First-principles data

When BeHg3S2Se2 (R3m) is calculated with PET-OMAD-S (machine-learned potential), the elastic stiffness c44 is 15.57 GPa, the Poisson's ratio (Voigt–Reuss–Hill average) is 0.391, the longitudinal acoustic velocity (polycrystalline average) is 3.205 km s⁻¹, the polycrystalline shear wave velocity is 1.357 km s⁻¹ and the Debye temperature from elastic constants is 158.6 K.
We ran PET-MAD-S 1.6 (machine-learned potential) on Zr5N4 (R-3m) and found that its elastic stiffness c44 is 78.15 GPa, its Poisson's ratio (Voigt–Reuss–Hill average) is 0.261, its longitudinal acoustic velocity (polycrystalline average) is 6.445 km s⁻¹, its polycrystalline shear wave velocity is 3.663 km s⁻¹ and its Debye temperature from elastic constants is 506.7 K.
When hexagonal CaIn₂As₂ (P6₃/mmc) is calculated with PET-OMat-S (machine-learned potential), the elastic stiffness c44 is 23.80 GPa, the Poisson's ratio (Voigt–Reuss–Hill average) is 0.249, the longitudinal acoustic velocity (polycrystalline average) is 3.983 km s⁻¹, the polycrystalline shear wave velocity is 2.302 km s⁻¹ and the Debye temperature from elastic constants is 251.6 K.
When tetragonal Sc₄ZrAg₅ (P4/mmm) is calculated with PET-OMAD-S (machine-learned potential), the elastic stiffness c44 is 50.44 GPa, the Poisson's ratio (Voigt–Reuss–Hill average) is 0.358, the longitudinal acoustic velocity (polycrystalline average) is 4.284 km s⁻¹, the polycrystalline shear wave velocity is 2.014 km s⁻¹ and the Debye temperature from elastic constants is 251.5 K.
When γ-MoC (P-6m2) is calculated with MACE-MPA-0 (machine-learned potential), the elastic stiffness c44 is 111.2 GPa, the Poisson's ratio (Voigt–Reuss–Hill average) is 0.324, the longitudinal acoustic velocity (polycrystalline average) is 8.020 km s⁻¹, the polycrystalline shear wave velocity is 4.096 km s⁻¹ and the Debye temperature from elastic constants is 628.4 K. When MoC (hexagonal) is measured, the Poisson's ratio is 0.204. When MoC (phase not stated) is measured, the Debye temperature is 620 K.
We ran PET-OMat-S (machine-learned potential) on tetragonal Ta₄RhFe₃ (P4/mmm) and found that its elastic stiffness c44 is 62.34 GPa, its Poisson's ratio (Voigt–Reuss–Hill average) is 0.387, its longitudinal acoustic velocity (polycrystalline average) is 4.504 km s⁻¹, its polycrystalline shear wave velocity is 1.936 km s⁻¹ and its Debye temperature from elastic constants is 264.3 K.
When CoNi2CuSn4 (P3m1) is calculated with PET-OMat-S (machine-learned potential), the elastic stiffness c44 is 59.90 GPa, the Poisson's ratio (Voigt–Reuss–Hill average) is 0.339, the longitudinal acoustic velocity (polycrystalline average) is 4.286 km s⁻¹, the polycrystalline shear wave velocity is 2.118 km s⁻¹ and the Debye temperature from elastic constants is 271.1 K.
When tetragonal IrTi₄Al₅ (P4/mmm) is calculated with PET-MAD-S 1.6 (machine-learned potential), the elastic stiffness c44 is 106.4 GPa, the Poisson's ratio (Voigt–Reuss–Hill average) is 0.248, the longitudinal acoustic velocity (polycrystalline average) is 6.396 km s⁻¹, the polycrystalline shear wave velocity is 3.702 km s⁻¹ and the Debye temperature from elastic constants is 488.6 K.
We ran MACE-MPA-0 (machine-learned potential) on MgCd4S3Se2 (R3m) and found that its elastic stiffness c44 is 12.06 GPa, its Poisson's ratio (Voigt–Reuss–Hill average) is 0.364, its longitudinal acoustic velocity (polycrystalline average) is 3.827 km s⁻¹, its polycrystalline shear wave velocity is 1.772 km s⁻¹ and its Debye temperature from elastic constants is 197.7 K.
We ran BEEF-vdW on tetragonal CuTlTe₂ (P-4m2) and found that its elastic stiffness c44 is 18.30 GPa, its Poisson's ratio (Voigt–Reuss–Hill average) is 0.324, its longitudinal acoustic velocity (polycrystalline average) is 2.795 km s⁻¹, its polycrystalline shear wave velocity is 1.425 km s⁻¹ and its Debye temperature from elastic constants is 147.1 K.
We ran EAM (force field) on Fe2Co2Pd3 (R3m) and found that its elastic stiffness c44 is 48.49 GPa, its Poisson's ratio (Voigt–Reuss–Hill average) is 0.356, its longitudinal acoustic velocity (polycrystalline average) is 4.946 km s⁻¹, its polycrystalline shear wave velocity is 2.336 km s⁻¹ and its Debye temperature from elastic constants is 332.7 K.
When trigonal Ti₃CoNi₂Si₃ (P3m1) is calculated with MACE-MPA-0 (machine-learned potential), the elastic stiffness c44 is 36.47 GPa, the Poisson's ratio (Voigt–Reuss–Hill average) is 0.375, the longitudinal acoustic velocity (polycrystalline average) is 5.915 km s⁻¹, the polycrystalline shear wave velocity is 2.643 km s⁻¹ and the Debye temperature from elastic constants is 362.6 K.
We ran r2SCAN meta-GGA on tetragonal CdGa₂PbAs₄ (I-42m) and found that its elastic stiffness c44 is 39.72 GPa, its Poisson's ratio (Voigt–Reuss–Hill average) is 0.278, its longitudinal acoustic velocity (polycrystalline average) is 4.076 km s⁻¹, its polycrystalline shear wave velocity is 2.261 km s⁻¹ and its Debye temperature from elastic constants is 252.4 K.
We ran r2SCAN meta-GGA on Sc2RuCu (Fm-3m) and found that its elastic stiffness c44 is 56.84 GPa, its Poisson's ratio (Voigt–Reuss–Hill average) is 0.325, its longitudinal acoustic velocity (polycrystalline average) is 5.456 km s⁻¹, its polycrystalline shear wave velocity is 2.776 km s⁻¹ and its Debye temperature from elastic constants is 363.6 K.
We ran WC on tetragonal RbIF (I4/mmm) (in the unit cell of CsIF) and found that its elastic stiffness c44 is 2.02 GPa.
When hexagonal Sc₄InC₂Pb (P-6m2) is calculated with PET-OMAD-S (machine-learned potential), the elastic stiffness c44 is 35.01 GPa, the Poisson's ratio (Voigt–Reuss–Hill average) is 0.251, the longitudinal acoustic velocity (polycrystalline average) is 4.858 km s⁻¹, the polycrystalline shear wave velocity is 2.803 km s⁻¹ and the Debye temperature from elastic constants is 351.8 K.